Calculated properties

DFT (r2SCAN) run on Np2ScBa3O9 [Cm] finished: magnetic moment = 0.1 μB/atom